Relaxed structures from a DFT study of interstitial Ti at the 90° Shockley partial in Si (Fd-3m)

They can include metastable forms and reference structures, such as a clean host or a free molecule. Learned potentials proposed many of the starting structures, and made any amorphous part.

The defect in the dipole's cell (Si576Ti, net moment 2 μB), relaxed in r2SCAN:
577
Lattice="18.8433 -18.9121 -0.0004 21.0148 18.9121 -0.0003 0 0 15.3992" pbc="T T T"
Si 16.461 -12.988 0.041
Si 23.085 -12.996 0.046
Si 18.675 -12.206 0.037
Si 25.258 -12.162 0.04
Si 11.947 -9.823 0.027
Si 18.636 -9.846 -0.001
Si 7.474 -6.657 0.048
Si 9.704 -5.787 0.045
Si 31.721 -2.786 0.045
Si 30.828 3.465 0.03
Si 30.771 5.852 0.033
Si 32.989 6.702 0.038
Si 26.259 9.051 0.004
Si 28.497 9.856 0.03
Si 15.157 12.179 0.023
Si 21.751 12.206 0.032
Si 17.334 13.004 0.03
Si 23.967 12.992 0.043
Si 21.01 -16.156 0.095
Si 16.563 -15.349 0.077
Si 9.693 -3.372 0.067
Si 5.064 -2.752 0.103
Si 26.021 -0.466 0.093
Si 31.412 -0.423 0.149
Si 35.367 2.764 0.083
Si 8.649 2.894 0.129
Si 4.343 3.563 0.099
Si 17.236 15.357 0.072
Si 23.869 15.352 0.083
Si 19.415 16.161 0.083
Si 37.944 -0.393 0.168
Si 2.482 0.398 0.181
Si 35.685 0.405 0.206
Si 4.739 -0.397 0.254
Si 9.092 0.616 0.533
Si 11.361 0.627 1.428
Si 28.016 -0.689 1.458
Si 15.743 -0.396 1.699
Si 26.355 -3.686 1.846
Si 13.145 -3.473 1.828
Si 19.886 -3.549 1.846
Si 28.535 -2.933 1.83
Si 15.445 -2.742 1.827
Si 22.116 -2.748 1.844
Si 22.366 -0.396 1.807
Si 18.005 0.393 1.769
Si 24.603 0.377 1.772
Si 18.286 2.742 1.825
Si 24.981 2.712 1.845
Si 11.778 2.909 1.787
Si 27.3 3.436 1.823
Si 20.523 3.545 1.844
Si 13.993 3.596 1.807
Si 14.053 5.935 1.846
Si 21.932 -9.866 1.924
Si 15.296 -9.837 1.928
Si 28.517 -9.799 1.871
Si 17.526 -9.057 1.92
Si 24.124 -9.071 1.918
Si 30.724 -6.782 1.86
Si 17.553 -6.695 1.882
Si 24.124 -6.739 1.887
Si 26.323 -5.998 1.875
Si 13.083 -5.853 1.881
Si 19.783 -5.908 1.879
Si 32.887 -5.936 1.93
Si 27.355 5.83 1.881
Si 20.633 5.905 1.875
Si 29.607 6.627 1.949
Si 16.259 6.705 1.868
Si 22.868 6.693 1.886
Si 9.687 6.797 1.865
Si 16.277 9.051 1.901
Si 22.899 9.057 1.918
Si 11.899 9.812 1.866
Si 25.131 9.841 1.932
Si 18.475 9.853 1.913
Si 18.435 12.208 1.948
Si 17.696 -16.147 2.01
Si 19.893 -15.358 2.011
Si 13.1 -13.007 1.973
Si 19.783 -13.004 1.969
Si 15.326 -12.207 1.962
Si 21.979 -12.215 1.965
Si 10.816 -9.023 1.955
Si 10.825 -6.619 1.959
Si 6.317 -5.89 1.978
Si 32.811 -3.588 1.965
Si 6.244 -3.517 2.015
Si 34.962 -2.751 1.995
Si 8.464 -2.651 2.028
Si 31.966 2.693 2.004
Si 5.441 2.764 2.034
Si 34.192 3.534 2.001
Si 7.57 3.657 2.042
Si 7.509 5.988 1.972
Si 29.612 9.032 1.955
Si 25.106 12.212 1.963
Si 20.635 12.999 1.961
Si 20.53 15.355 2
Si 22.728 16.146 2.014
Si 1.411 -0.406 2.097
Si 34.53 -0.412 2.113
Si 39.018 0.406 2.083
Si 32.201 0.329 2.225
Si 5.807 0.417 2.204
Si 8.087 -0.314 2.391
Si 12.376 -0.305 3.424
Si 27.794 0.333 3.556
Si 14.67 0.405 3.601
Si 29.619 -3.746 3.744
Si 12.023 -2.646 3.744
Si 19.06 -0.402 3.712
Si 25.56 -0.4 3.736
Si 21.306 0.406 3.733
Si 14.999 2.749 3.725
Si 10.777 3.757 3.738
Si 25.221 -9.837 3.847
Si 14.167 -9.051 3.848
Si 20.846 -9.061 3.845
Si 27.42 -9.068 3.806
Si 27.413 -6.753 3.796
Si 14.193 -6.669 3.81
Si 20.866 -6.704 3.811
Si 29.625 -6.053 3.772
Si 16.446 -5.905 3.802
Si 23.076 -5.906 3.806
Si 23.166 -3.552 3.778
Si 16.543 -3.542 3.761
Si 18.801 -2.755 3.767
Si 25.377 -2.764 3.756
Si 28.363 2.644 3.774
Si 21.611 2.754 3.766
Si 17.222 3.538 3.753
Si 23.879 3.54 3.766
Si 17.325 5.895 3.788
Si 23.976 5.902 3.806
Si 10.781 6.062 3.777
Si 12.999 6.742 3.775
Si 19.541 6.696 3.802
Si 26.234 6.66 3.809
Si 26.259 9.044 3.848
Si 12.998 9.063 3.792
Si 19.57 9.055 3.834
Si 21.786 9.845 3.847
Si 15.189 9.853 3.821
Si 21.009 -16.159 3.943
Si 16.557 -15.353 3.926
Si 16.457 -12.993 3.891
Si 23.083 -13.001 3.896
Si 18.671 -12.209 3.888
Si 25.256 -12.169 3.892
Si 11.927 -9.851 3.878
Si 18.633 -9.85 3.851
Si 7.474 -6.658 3.898
Si 9.704 -5.788 3.895
Si 9.694 -3.373 3.917
Si 31.745 -2.869 3.928
Si 35.359 2.759 3.932
Si 30.712 3.373 3.899
Si 4.342 3.56 3.949
Si 30.712 5.79 3.889
Si 32.946 6.661 3.891
Si 28.495 9.855 3.879
Si 15.149 12.194 3.85
Si 21.752 12.206 3.88
Si 17.33 13.006 3.873
Si 23.968 12.991 3.893
Si 17.225 15.359 3.913
Si 23.87 15.351 3.932
Si 19.406 16.159 3.925
Si 5.066 -2.753 3.952
Si 37.911 -0.398 3.99
Si 2.483 0.396 4.028
Si 35.635 0.395 4.019
Si 8.651 2.894 3.979
Si 4.74 -0.397 4.103
Si 31.247 -0.594 4.263
Si 9.096 0.616 4.382
Si 29.008 -0.632 5.255
Si 11.364 0.628 5.279
Si 28.62 -2.91 5.649
Si 15.738 -0.396 5.557
Si 17.997 0.395 5.632
Si 11.778 2.91 5.638
Si 28.52 -9.808 5.726
Si 30.725 -6.785 5.706
Si 17.549 -6.697 5.733
Si 24.152 -6.706 5.732
Si 13.081 -5.855 5.731
Si 19.779 -5.909 5.731
Si 26.357 -5.937 5.711
Si 19.88 -3.55 5.7
Si 26.407 -3.6 5.678
Si 13.144 -3.474 5.678
Si 15.443 -2.742 5.68
Si 22.11 -2.747 5.701
Si 22.341 -0.394 5.674
Si 24.569 0.409 5.667
Si 18.287 2.744 5.677
Si 24.954 2.747 5.703
Si 20.525 3.546 5.694
Si 27.257 3.486 5.702
Si 13.993 3.596 5.658
Si 14.054 5.934 5.695
Si 20.633 5.905 5.725
Si 27.333 5.862 5.743
Si 16.258 6.708 5.713
Si 22.868 6.694 5.735
Si 9.689 6.79 5.717
Si 16.276 9.055 5.742
Si 11.9 9.809 5.716
Si 13.093 -13.017 5.819
Si 19.788 -13 5.817
Si 15.319 -12.211 5.809
Si 21.984 -12.206 5.814
Si 21.943 -9.853 5.773
Si 15.292 -9.841 5.777
Si 17.522 -9.059 5.77
Si 10.813 -9.026 5.804
Si 24.138 -9.048 5.767
Si 10.824 -6.621 5.808
Si 32.903 -5.975 5.79
Si 6.316 -5.891 5.827
Si 32.84 -3.643 5.837
Si 34.974 -2.76 5.85
Si 31.956 2.662 5.845
Si 34.18 3.524 5.844
Si 7.51 5.985 5.822
Si 29.593 6.628 5.804
Si 29.609 9.032 5.805
Si 22.899 9.057 5.768
Si 25.133 9.834 5.78
Si 18.475 9.853 5.761
Si 18.434 12.208 5.793
Si 25.107 12.207 5.812
Si 20.634 13 5.807
Si 20.528 15.356 5.843
Si 17.697 -16.147 5.855
Si 19.894 -15.355 5.859
Si 6.244 -3.519 5.864
Si 8.464 -2.652 5.877
Si 1.4 -0.407 5.935
Si 38.999 0.402 5.912
Si 5.443 2.763 5.883
Si 7.571 3.655 5.891
Si 22.727 16.145 5.86
Si 34.6 -0.413 5.983
Si 5.812 0.417 6.05
Si 32.313 0.315 6.116
Si 8.09 -0.314 6.239
Si 12.375 -0.305 7.278
Si 28.036 0.311 7.268
Si 25.744 -0.403 7.492
Si 14.669 0.406 7.458
Si 27.417 -6.734 7.638
Si 29.635 -6.053 7.625
Si 29.639 -3.747 7.592
Si 16.542 -3.541 7.613
Si 23.193 -3.538 7.62
Si 18.801 -2.754 7.621
Si 25.414 -2.746 7.6
Si 12.022 -2.646 7.595
Si 19.062 -0.401 7.574
Si 21.309 0.407 7.605
Si 28.403 2.648 7.601
Si 14.999 2.751 7.577
Si 21.604 2.757 7.624
Si 17.222 3.542 7.604
Si 23.866 3.55 7.631
Si 10.776 3.754 7.59
Si 17.323 5.9 7.638
Si 10.782 6.058 7.63
Si 12.999 6.739 7.624
Si 13 9.059 7.641
Si 16.46 -12.99 7.737
Si 23.086 -12.997 7.744
Si 18.675 -12.204 7.735
Si 25.258 -12.164 7.74
Si 11.93 -9.848 7.727
Si 18.638 -9.845 7.698
Si 25.225 -9.831 7.695
Si 20.852 -9.053 7.693
Si 27.42 -9.054 7.651
Si 14.168 -9.048 7.698
Si 7.473 -6.657 7.748
Si 14.193 -6.668 7.661
Si 20.879 -6.695 7.658
Si 16.446 -5.904 7.653
Si 23.093 -5.894 7.653
Si 9.703 -5.788 7.745
Si 30.733 3.382 7.744
Si 30.722 5.796 7.734
Si 23.97 5.91 7.664
Si 19.541 6.695 7.654
Si 26.227 6.668 7.676
Si 32.953 6.666 7.739
Si 26.256 9.05 7.707
Si 19.57 9.054 7.683
Si 15.197 9.835 7.675
Si 21.786 9.845 7.696
Si 28.493 9.856 7.729
Si 15.164 12.167 7.707
Si 21.751 12.206 7.728
Si 17.338 12.999 7.724
Si 23.968 12.988 7.741
Si 21.013 -16.156 7.789
Si 16.561 -15.35 7.771
Si 9.693 -3.372 7.767
Si 31.774 -2.894 7.784
Si 5.065 -2.754 7.799
Si 37.945 -0.396 7.848
Si 35.365 2.759 7.775
Si 8.649 2.893 7.829
Si 4.345 3.563 7.796
Si 23.869 15.349 7.778
Si 17.241 15.352 7.764
Si 19.418 16.157 7.775
Si 4.741 -0.397 7.944
Si 2.487 0.398 7.862
Si 35.687 0.4 7.882
Si 31.345 -0.609 8.124
Si 9.09 0.615 8.233
Si 29.097 -0.626 9.093
Si 11.357 0.627 9.13
Si 15.744 -0.395 9.413
Si 24.715 0.403 9.45
Si 26.428 -3.582 9.532
Si 13.144 -3.473 9.529
Si 19.898 -3.543 9.545
Si 28.646 -2.896 9.501
Si 15.444 -2.741 9.531
Si 22.136 -2.74 9.544
Si 22.441 -0.393 9.5
Si 18.007 0.396 9.493
Si 18.286 2.746 9.531
Si 24.985 2.746 9.541
Si 11.778 2.908 9.489
Si 27.286 3.458 9.549
Si 13.991 3.599 9.509
Si 14.052 5.938 9.548
Si 15.298 -9.835 9.625
Si 21.949 -9.847 9.622
Si 28.518 -9.799 9.573
Si 17.529 -9.054 9.618
Si 24.144 -9.041 9.615
Si 30.735 -6.792 9.556
Si 17.558 -6.691 9.581
Si 24.163 -6.698 9.58
Si 32.918 -5.993 9.64
Si 13.082 -5.853 9.58
Si 19.791 -5.902 9.579
Si 26.367 -5.923 9.56
Si 20.524 3.545 9.553
Si 27.352 5.844 9.592
Si 20.631 5.906 9.58
Si 16.258 6.707 9.568
Si 22.865 6.698 9.591
Si 9.686 6.796 9.565
Si 16.278 9.052 9.601
Si 22.896 9.06 9.621
Si 11.903 9.805 9.565
Si 25.131 9.837 9.636
Si 18.477 9.85 9.612
Si 18.439 12.204 9.644
Si 17.709 -16.142 9.7
Si 19.903 -15.349 9.706
Si 13.102 -13.01 9.666
Si 19.794 -12.994 9.665
Si 15.328 -12.205 9.657
Si 21.99 -12.2 9.662
Si 10.815 -9.023 9.653
Si 10.825 -6.619 9.658
Si 6.315 -5.889 9.677
Si 32.87 -3.665 9.685
Si 6.241 -3.517 9.714
Si 34.995 -2.764 9.699
Si 8.462 -2.651 9.727
Si 31.976 2.668 9.691
Si 5.44 2.764 9.733
Si 34.197 3.531 9.69
Si 7.568 3.656 9.741
Si 7.509 5.988 9.672
Si 29.604 6.631 9.65
Si 29.611 9.035 9.653
Si 25.104 12.21 9.666
Si 20.638 12.996 9.658
Si 20.535 15.352 9.695
Si 22.732 16.144 9.709
Si 1.43 -0.405 9.78
Si 34.648 -0.412 9.835
Si 39.048 0.411 9.752
Si 5.801 0.416 9.9
Si 32.373 0.327 9.966
Si 8.082 -0.314 10.09
Si 12.369 -0.305 11.125
Si 28.111 0.274 11.118
Si 25.794 -0.421 11.341
Si 14.661 0.407 11.303
Si 29.663 -3.753 11.437
Si 12.02 -2.646 11.444
Si 19.113 -0.402 11.418
Si 21.391 0.4 11.442
Si 14.997 2.751 11.427
Si 10.774 3.757 11.438
Si 18.643 -9.84 11.547
Si 25.226 -9.827 11.545
Si 20.856 -9.051 11.542
Si 14.175 -9.041 11.546
Si 27.421 -9.047 11.5
Si 14.199 -6.662 11.509
Si 20.883 -6.694 11.507
Si 27.422 -6.725 11.489
Si 29.644 -6.056 11.471
Si 16.453 -5.899 11.501
Si 23.097 -5.895 11.502
Si 16.552 -3.536 11.46
Si 23.199 -3.542 11.469
Si 18.815 -2.751 11.465
Si 25.419 -2.751 11.461
Si 28.45 2.655 11.464
Si 21.627 2.754 11.472
Si 17.219 3.542 11.456
Si 23.89 3.535 11.472
Si 17.322 5.899 11.491
Si 23.976 5.899 11.51
Si 10.78 6.062 11.478
Si 12.997 6.746 11.478
Si 19.538 6.699 11.505
Si 26.234 6.653 11.519
Si 12.997 9.068 11.498
Si 19.569 9.057 11.536
Si 15.195 9.84 11.532
Si 21.785 9.847 11.55
Si 21.01 -16.155 11.642
Si 16.579 -15.34 11.618
Si 16.471 -12.982 11.585
Si 23.086 -12.995 11.595
Si 18.683 -12.199 11.584
Si 25.258 -12.161 11.59
Si 11.937 -9.839 11.575
Si 7.472 -6.656 11.597
Si 9.703 -5.787 11.594
Si 9.691 -3.372 11.616
Si 31.806 -2.911 11.62
Si 35.39 2.77 11.618
Si 30.767 3.402 11.593
Si 4.343 3.564 11.648
Si 30.739 5.811 11.579
Si 32.967 6.678 11.587
Si 26.261 9.043 11.557
Si 28.496 9.858 11.577
Si 15.163 12.175 11.572
Si 21.75 12.207 11.582
Si 17.342 12.995 11.575
Si 23.967 12.993 11.594
Si 17.247 15.344 11.617
Si 23.868 15.353 11.632
Si 19.424 16.156 11.625
Si 5.064 -2.752 11.652
Si 38.002 -0.392 11.679
Si 2.479 0.398 11.726
Si 35.776 0.42 11.696
Si 8.649 2.895 11.679
Si 4.737 -0.396 11.803
Si 31.428 -0.619 11.941
Si 9.088 0.616 12.082
Si 29.233 -0.697 12.929
Si 11.356 0.628 12.979
Si 15.744 -0.395 13.247
Si 28.649 -2.921 13.342
Si 18.008 0.395 13.317
Si 11.776 2.909 13.338
Si 28.519 -9.798 13.421
Si 30.725 -6.768 13.423
Si 17.559 -6.689 13.43
Si 24.164 -6.696 13.433
Si 13.085 -5.85 13.429
Si 19.791 -5.905 13.427
Si 26.368 -5.914 13.412
Si 26.42 -3.572 13.398
Si 13.146 -3.471 13.376
Si 19.895 -3.547 13.394
Si 22.138 -2.767 13.4
Si 15.447 -2.74 13.376
Si 22.451 -0.422 13.382
Si 24.722 0.372 13.352
Ti 27.131 0.969 13.433
Si 18.291 2.744 13.375
Si 24.973 2.751 13.403
Si 20.531 3.546 13.393
Si 27.341 3.505 13.423
Si 13.99 3.597 13.358
Si 14.052 5.936 13.397
Si 20.633 5.905 13.425
Si 16.257 6.707 13.419
Si 22.869 6.69 13.438
Si 9.687 6.798 13.414
Si 11.898 9.823 13.422
Si 13.12 -12.99 13.514
Si 19.791 -12.996 13.517
Si 15.341 -12.194 13.506
Si 21.988 -12.201 13.514
Si 15.304 -9.826 13.475
Si 21.948 -9.847 13.473
Si 17.533 -9.05 13.467
Si 10.822 -9.017 13.503
Si 24.144 -9.04 13.465
Si 10.827 -6.615 13.507
Si 32.909 -5.97 13.503
Si 6.316 -5.89 13.528
Si 34.992 -2.768 13.544
Si 32.026 2.701 13.52
Si 34.23 3.557 13.534
Si 27.365 5.881 13.458
Si 7.51 5.989 13.521
Si 29.629 6.644 13.501
Si 29.616 9.044 13.502
Si 16.277 9.052 13.454
Si 22.899 9.055 13.47
Si 25.131 9.837 13.482
Si 18.475 9.853 13.465
Si 18.437 12.207 13.501
Si 25.105 12.21 13.513
Si 20.635 13.001 13.512
Si 17.701 -16.143 13.557
Si 19.898 -15.352 13.56
Si 32.847 -3.637 13.562
Si 6.242 -3.517 13.565
Si 8.462 -2.651 13.577
Si 1.411 -0.403 13.648
Si 34.763 -0.404 13.627
Si 39.018 0.407 13.632
Si 5.44 2.765 13.584
Si 7.569 3.657 13.591
Si 20.532 15.357 13.551
Si 22.73 16.148 13.564
Si 32.561 0.381 13.698
Si 5.804 0.417 13.753
Si 8.084 -0.314 13.941
Si 12.374 -0.305 14.972
Si 29.175 0.318 15.132
Si 14.669 0.406 15.148
Si 19.079 -0.403 15.246
Si 27.422 -9.047 15.348
Si 27.416 -6.726 15.34
Si 29.629 -6.017 15.34
Si 29.612 -3.702 15.324
Si 23.193 -3.554 15.33
Si 16.549 -3.537 15.308
Si 18.809 -2.754 15.313
Si 25.4 -2.75 15.33
Si 12.023 -2.646 15.293
Si 21.334 0.406 15.276
Si 14.999 2.75 15.274
Si 28.572 2.661 15.335
Si 21.616 2.756 15.317
Si 17.222 3.539 15.301
Si 23.881 3.531 15.338
Si 10.774 3.757 15.288
Si 17.324 5.897 15.338
Si 10.78 6.062 15.327
Si 12.998 6.743 15.325
Si 12.998 9.063 15.344
Si 25.225 -9.828 15.394
Si 20.849 -9.058 15.393
Si 14.182 -9.033 15.397
Si 14.202 -6.657 15.359
Si 20.875 -6.701 15.358
Si 16.454 -5.898 15.35
Si 23.087 -5.905 15.355
Si 23.975 5.896 15.358
Si 19.54 6.696 15.353
Si 26.228 6.667 15.382
Si 19.57 9.055 15.385
Si 15.193 9.843 15.383
Si 21.786 9.846 15.397
